Calculated properties

When the N dopant at the O site of amorphous Ga-Zn-O with cation ratio Ga:Zn = 2:1 (at an O site originally bonded to Ga at 1.83 Å, Ga at 1.84 Å, Zn at 2.02 Å) is calculated with r²SCAN (remark: a learned potential made the glass; not checked against measurements, and a related check on crystals missed; the RPA puts such levels lower in energy; one site in one model), the (+/-) CTL below the CBM is 1.11 eV.
We ran DD-RSH-CAM on the Si_O defect in tetragonal germanium dioxide (remark: the host's gap may be too wide) and found that its (4+/2+) CTL below the CBM is 1.49 eV.
When O interstitial in amorphous In-Ga-Zn-O (In:Ga:Zn = 2:1:2) (at a site where it rests at charge 0 as a peroxide ion, with O bonded to Zn at 1.99 Å, Zn at 2.05 Å, and O bonded to Ga at 2.10 Å, In at 2.24 Å, Zn at 2.25 Å) is calculated with HSE (remark: a learned potential made the glass; not checked against measurements, and a related check on crystals missed; the RPA puts such levels lower in energy; one site in one model), the (0/2-) CTL below the CBM is 0.84 eV.
When the N dopant at the O site of amorphous In-Zn-O with cation ratio In:Zn = 5:1 (mean over sites) is calculated with HSE06 (relaxed in HSE06) (remark: a learned potential made the glass; not checked against measurements, and a related check on crystals missed; the RPA puts such levels lower in energy), the (+/-) CTL below the CBM is 0.17 eV.
We ran DD-RSH-CAM on the Cd_Ge defect in ordered Ge₀.₂₅Si₀.₇₅ (space group P-4m2) (an ordered alloy) (remark: a charge may not be stable; may be too deep; this method missed its lab check) and found that its (-/2-) CTL below the CBM is 0.13 eV.
We ran HSE on O_i in a-In-Zn-O (In:Zn = 1:3) (at a site where it rests at charge 0 as a peroxide ion, with O bonded to Zn at 1.98 Å, Zn at 2.00 Å, and O bonded to Zn at 1.99 Å, In at 2.14 Å) (remark: a learned potential made the glass; not checked against measurements, and a related check on crystals missed; the RPA puts such levels lower in energy; one site in one model; includes a lasting rearrangement of the glass) and found that its (0/2-) CTL below the CBM is 0.54 eV.
We ran HSE on V_O defect in amorphous In-Si oxide, In/Si = 14/1 (mean over 5 sites with 3 In around the O site) (remark: a learned potential made the glass; not checked against measurements; the RPA puts such levels lower in energy; leaves out sites that trap nothing; some of its traps are shallow in r2SCAN, and may ionise in a larger cell) and found that its (2+/0) CTL below the CBM is -0.43 eV.
When an O vacancy in amorphous In-Ga-Sn-Zn oxide (In:Ga:Sn:Zn = 2:1:1:2) (mean over sites) is calculated with HSE06 (relaxed in HSE06) (remark: a learned potential made the glass; not checked against measurements; the RPA puts such levels lower in energy; some of its traps are shallow in r2SCAN, and may ionise in a larger cell), the (2+/0) CTL below the CBM is -0.33 eV, the energy of the conduction band minimum relative to the (+2/0) transition level, after any downhill hop at each charge is -0.52 eV and the E_CBM − E(+2/0) with both charge states at the same site is -0.16 eV.
We ran HSE on N on O's site in amorphous In-Zn oxide (In:Zn = 1:2) (at an O site originally bonded to Zn at 1.94 Å, In at 2.17 Å, In at 2.17 Å, Zn at 2.32 Å) (remark: a learned potential made the glass; not checked against measurements, and a related check on crystals missed; the RPA puts such levels lower in energy; one site in one model; includes a lasting rearrangement of the glass) and found that its (+/-) CTL below the CBM is 0.67 eV.
We ran HISS on the F dopant at the O site of amorphous Ga-Zn-O with cation ratio Ga:Zn = 1:2 (mean over sites) (remark: a learned potential made the glass; not checked against measurements; some of its traps are shallow in r2SCAN, and may ionise in a larger cell) and found that its (+/-) CTL below the CBM is -0.11 eV.
When the P_Ti defect in tetragonal barium titanate (space group P4mm) is calculated with DD-RSH-CAM (remark: the perfect host is probably unstable at 0 K; this method missed its lab check), the (+/0) CTL below the CBM is 0.38 eV.
When an O vacancy in amorphous In-Ta oxide (In:Ta = 5:1) (mean over sites) is calculated with HSE (remark: a learned potential made the glass; not checked against measurements; the RPA puts such levels lower in energy; single trapped electrons weren't searched, and may be lower in hybrids; at some sites another trap is over 1 eV lower), the E_CBM − E(+2/0) with both charge states at the same site is 0.02 eV.